formula  case  theory  remark  Hf 4f7/2 BE (vs. E_vac of the adsorbate-free surface, one-point calibration to experiment) [eV]
hydroxylated monoclinic HfO2(-111) surface (2.3 terminal OH/nm², 2.3 bridging OH/nm²)  surface Hf atom (bonded to 6 O, and to O of the adsorbate; 1.8 Å below the adsorbate-free surface's top heavy atom) beside the adsorbed product of the step O-H* + O-Hf(OMe)3* → (O)2Hf(OMe)2* + MeOH (earlier: Hf(OMe)4 monomer binds at O-H and loses OMe as MeOH), surface coverage 0.76 nm⁻²  r2SCAN ΔSCF on r2SCAN+rVV10 geometries  its lab check passed, but had no case like this; its calibration, in a metal, may not carry over; the product may have lower forms; less sure for a transition metal in a compound  21.40